Compound & Case & Method & Remark & Result \\
\hline
180° domain wall parallel to (31-40) in InN (wurtzite, P6_3mc) & an IDB* with a kink every 3½ cells, whose step moves those kinks, at -4% biaxial strain across the polar axis & r2SCAN+rVV10 & not checked against measurements; one structure has almost no gap & domain wall energy per unit area 312.7 mJ/m²; domain-wall motion barrier per unit wall area 159.0 mJ/m² \\
aqueous conversion of [MoO2(C3H3O4)2(H2O)] (octahedral, singlet, ligand bound by 3 carboxyl O, protonated at carboxyl O ×2) to [MoO2(C3H3O4)(C3H4O4)(OH)] (octahedral, singlet, ligand bound by 3 carboxyl O, protonated at carboxyl O ×3) & balanced by liquid water; ligand, in any protonation state: malonate & ωB97M-V/SMD//B3LYP-D4 with 12 explicit outer waters and a learned potential's vibrations & not checked against measurements; unsure by about 10 kJ/mol; a species often fell apart among outer waters & change in standard Gibbs free energy at 25 °C 1.0 kJ/mol \\